- a single Co adatom on Cu(100): r2SCAN+rVV10 nearest-neighbor Cu distance at the saddle point of the minimum-barrier hop 2.30 Å, z$_{TS}$ − z$_{top}$(clean) for the lowest-barrier hop 1.81 Å, Bader charge at the saddle point of the lowest-barrier hop 0.16 e, adatom spin moment magnitude (Hirshfeld) at the lowest-barrier hopping saddle point 2.16 Bohr magnetons